First-principles data

compound, symmetry, case, functional, remark, γ_surf [J m-2]
gamma-MoC, P-6m2, "(11-20) surface, 8.8 Å film", PBEsol, doubtful: it includes the strain energy of another functional's geometry, 3.70
VWSi4, Cmmm, "(100) surface, 11.2 Å film", PBEsol, -, 2.45
epsilon-Cu3Sn, Pmmn, "(100) surface, 6.3 Å film", LDA, -, 1.21
C16 Al2Cu, -, "(100) facet, 9.1 Å thick", EAM (force field), -, 1.31
AlNO4, P21, "(100) surface, 11.6 Å film", PBEsol, -, -0.83
lithium cadmium oxide LiCdO2, R-3m, "(11-20) facet, 9.6 Å thick", vdW-DF-C09, doubtful: it includes the strain energy of another functional's geometry, 1.35
lutetium aluminum oxide LuAlO3, R3c, "(11-20) facet, 10.5 Å thick", MACE-MPA-0 (machine-learned potential), -, 1.21
ZrTa2C3, P21/m, "(100) surface, 16.6 Å film", PET-OMat-S (machine-learned potential), -, 2.92
α-PbO2-type SnO2, Pbcn, "(001) surface, 10.6 Å film", PW91, doubtful: it includes the strain energy of another functional's geometry, 1.40
CuAl2-type Zr2Rh, -, "(101) facet, 6.3 Å thick", PBEsol, -, 1.97
Ge3C, P6_3mc, "(11-20) facet, 3.7 Å thick", PET-OMAD-S (machine-learned potential), -, 0.54
Ga6AsP2Sb3, P31m, "(10-10) facet, 6.2 Å thick", r2SCAN, doubtful: it includes the strain energy of another functional's geometry, 0.53
Sc2InAlN4, P3m1, "(11-20) surface, 5.2 Å film", PBE, -, 1.43
WMoGe2Si2, C2/m, "(100) facet, 16.0 Å thick", r2SCAN, doubtful: it includes the strain energy of another functional's geometry, 2.01
orthorhombic RuB2, -, "(100) facet, 7.1 Å thick", PET-MAD-S 1.6 (machine-learned potential), -, 2.90
C16 Zr2Ni, I4/mcm, "(101) facet, 6.1 Å thick", r2SCAN, doubtful: it includes the strain energy of another functional's geometry, 1.85
hafnium titanium oxide HfTiO4, C2, "(100) facet, 7.3 Å thick", CHGNet 0.3.0 (machine-learned potential), -, 0.84
Heusler TiFe2Sn, Fm-3m, "(110) surface, 4.2 Å film", r2SCAN, doubtful, 2.18
monoclinic InGaO3, -, "(100) facet, 19.0 Å thick", SevenNet-0 (machine-learned potential), -, 0.37
scandium indium nitride ScInN2, I4_1/amd, "(001) facet, 4.5 Å thick", LDA, doubtful: it includes the strain energy of another functional's geometry, 1.25
barium lanthanum niobium oxide Ba2LaNbO6, C2/m, "(010) facet, 6.1 Å thick", SevenNet-l3i5 (machine-learned potential), -, 0.77
C49 TiSi2, Cmcm, "(001) facet, 8.9 Å thick", r2SCAN, doubtful: it includes the strain energy of another functional's geometry, 1.66
gallium aluminum antimonide GaAl4Sb5, Imm2, "(100) facet, 4.3 Å thick", PET-OMat-S (machine-learned potential), -, 0.44
B20 PtAl, P2_13, "(001) facet, 9.7 Å thick", PBE, doubtful: it includes the strain energy of another functional's geometry, 1.38